First-principles data

Task: estimate the transition-state theory on r2SCAN+rVV10 result for the reaction [C2H3O2]* + HfCp2Me2 → Me* + [C2H3O2]Hf(C5H5)2Me* (HfCp2Me2 = bis(cyclopentadienyl)dimethylhafnium) at a full inhibitor layer of acetic acid (bound by AcOH → C2H3O2* + ½ H2; 7.6 per nm²), less one molecule per cell, on bare Ru(0001) (1.57 nm² cell, gas at 10 Pa) (remark: not checked against measurements; a product has no bond to the surface, and might desorb; an unconfirmed saddle; with estimated vibrations).
Answer: log10 of the net turnover frequency in s⁻¹ at 150 °C, neglecting competing reactions -19.3, log10 of the net turnover frequency in s⁻¹ at 250 °C, neglecting competing reactions -16.3 and log10 of the net turnover frequency in s⁻¹ at 350 °C, neglecting competing reactions -14.2

Q: What does transition-state theory on rev-vdW-DF2//r2SCAN+rVV10 give for the reaction Mo(CO)6 → Mo(CO)5* + CO* at a full inhibitor layer of 1-octanethiol (bound by OctSH → C8H17S* + ½ H2; 5.6 per nm²) on clean TiN(100) (supercell area 1.78 nm², p_gas = 10 Pa) (remark: not checked against measurements; from a constrained structure, not a true saddle; other bonds change too; the final products' energy is unknown; with estimated vibrations)?
A: The log10 of the net turnover frequency in s⁻¹ at 150 °C, neglecting competing reactions is -106.1, the log10 of the net turnover frequency in s⁻¹ at 250 °C, neglecting competing reactions is -86.2 and the log10 of the net turnover frequency in s⁻¹ at 350 °C, neglecting competing reactions is -72.6.

Q: What does transition-state theory on ωB97M-V//r2SCAN+rVV10 give for the reaction Ru(cymene)(chd·H)* + H2 → RuH(cymene)(chd·H)* + H* (with that H on an atom that held the fragment) on hydroxylated monoclinic ZrO2(-111), with 4.5 bridging OH per nm², carrying the product of O-H* + Ru(cymene)(chd) → O-Ru(cymene)(chd·H)* (supercell area 1.33 nm², p_gas = 10 Pa) (remark: not checked against measurements; a lower path may exist; the product can fall back, so it assumes a further step that takes 1 s; with estimated vibrations)?
A: The log10 of the net turnover frequency in s⁻¹ at 150 °C, neglecting competing reactions is -9.4, the log10 of the net turnover frequency in s⁻¹ at 250 °C, neglecting competing reactions is -9.6, the log10 of the net turnover frequency in s⁻¹ at 350 °C, neglecting competing reactions is -9.8 and the log10 of the net turnover frequency in s⁻¹ at 450 °C, neglecting competing reactions is -9.9.

Task: estimate the transition-state theory on r2SCAN+rVV10 result for the reaction C5H7O2* + H2O → Hacac + OH* at a full inhibitor layer of acetylacetone (enol) (bound by Hacac + OH* → C5H7O2* + H2O; 3.6 per nm²) on non-crystalline Al2O3 with 7.2 surface OH groups per square nanometer (supercell area 1.11 nm², p_gas = 10 Pa) (remark: this method missed its lab check on layers' densities and losses; one patch of a glass that a learned potential made; the loss may only thin the layer; the slab has a lower form; the top comes before the co-reactant splits).
Answer: log10 of the net turnover frequency in s⁻¹ at 150 °C, neglecting competing reactions -4.7, log10 of the net turnover frequency in s⁻¹ at 250 °C, neglecting competing reactions -3.5, log10 of the net turnover frequency in s⁻¹ at 350 °C, neglecting competing reactions -2.6 and log10 of the net turnover frequency in s⁻¹ at 450 °C, neglecting competing reactions -2.0

Q: What does transition-state theory on optB88-vdW//r2SCAN+rVV10 give for the reaction C2H2N3* + H2 → triazole + H* at a full inhibitor layer of 1,2,4-triazole (bound by triazole → C2H2N3* + ½ H2; 5.4 per nm²) on clean (111) surface of copper (supercell area 1.48 nm², p_gas = 10 Pa) (remark: r2SCAN+rVV10 missed its lab check on layers' densities and losses; a higher saddle may lie on the way; a lower path may exist; an unconfirmed saddle; the loss may only thin the layer; with estimated vibrations)?
A: The log10 of the net turnover frequency in s⁻¹ at 150 °C, neglecting competing reactions is -9.2, the log10 of the net turnover frequency in s⁻¹ at 250 °C, neglecting competing reactions is -6.7, the log10 of the net turnover frequency in s⁻¹ at 350 °C, neglecting competing reactions is -5.0 and the log10 of the net turnover frequency in s⁻¹ at 450 °C, neglecting competing reactions is -3.7.

Task: estimate the transition-state theory on r2SCAN+rVV10 result for the reaction CH3S* + H2O → MeSH + OH* at a full inhibitor layer of methanethiol (bound by MeSH → CH3S* + ½ H2; 8.1 per nm²) on clean (110) surface of tungsten (supercell area 1.48 nm², p_gas = 10 Pa) (remark: this method missed its lab check on layers' densities and losses; a higher saddle may lie on the way; other bonds change too; the loss may only thin the layer).
Answer: log10 of the net turnover frequency in s⁻¹ at 150 °C, neglecting competing reactions -12.9, log10 of the net turnover frequency in s⁻¹ at 250 °C, neglecting competing reactions -10.4, log10 of the net turnover frequency in s⁻¹ at 350 °C, neglecting competing reactions -8.6 and log10 of the net turnover frequency in s⁻¹ at 450 °C, neglecting competing reactions -7.3

Task: estimate the transition-state theory on r2SCAN+rVV10 result for the reaction Si-H* + MoO2Cl2 → Si-Cl* + MoHO2Cl on H/Si0.5Ge0.5(100)-(2×1) (two H per dimer, one on each atom) (supercell area 1.22 nm², p_gas = 10 Pa) (remark: this method missed its lab check on sticking probabilities; one random arrangement of the alloy; with estimated vibrations).
Answer: log10 of the net turnover frequency in s⁻¹ at 150 °C, neglecting competing reactions -6.9, log10 of the net turnover frequency in s⁻¹ at 250 °C, neglecting competing reactions -5.7, log10 of the net turnover frequency in s⁻¹ at 350 °C, neglecting competing reactions -4.8 and log10 of the net turnover frequency in s⁻¹ at 450 °C, neglecting competing reactions -4.2

Q: What does transition-state theory on rev-vdW-DF2//r2SCAN+rVV10 give for the reaction Mo(NtBu)2(NMe2)2 → Mo(NtBu)2(NMe2)* + NMe2* (Mo(NtBu)2(NMe2)2 = bis(tert-butylimido)bis(dimethylamido)molybdenum) on bare Co(0001) (1.47 nm² cell, gas at 10 Pa) (remark: this method missed its lab check on sticking probabilities; crowded by its periodic images; from a constrained structure, not a true saddle; with estimated vibrations)?
A: The log10 of the net turnover frequency in s⁻¹ at 150 °C, neglecting competing reactions is 4.2, the log10 of the net turnover frequency in s⁻¹ at 250 °C, neglecting competing reactions is 4.1, the log10 of the net turnover frequency in s⁻¹ at 350 °C, neglecting competing reactions is 4.1 and the log10 of the net turnover frequency in s⁻¹ at 450 °C, neglecting competing reactions is 2.7.